Calculated properties

At the r2SCAN+rVV10 level, the etch step (*O)SiF3 + HF(g) → *OH + SiF4(g) (HF breaking the last Si-O back bond, with a neighbouring group of the surface as the proton's relay; once the site has reacted with 2 HF) on amorphous SiO₂ with a surface concentration of 1.4 free –OH sites/nm² (at the Si atom initially coordinated to three F at 1.56, 1.57 and 1.58 Å and one O at 1.59 Å, breaking the 1.59 Å bond, 1.45 nm² supercell) (remark: not checked against measurements; one patch of a glass that a learned potential made; one site of one small amorphous model; the surface is metastable, as it has a lower form) shows an adsorption energy before reaction (negative if bound) of -0.48 eV, a reaction energy (from the separated reactants to the separated products) of 0.05 eV, a reaction energy (from the separated reactants to the adsorbed products, before desorption) of -0.53 eV and a desorption energy of the gaseous product of 0.58 eV.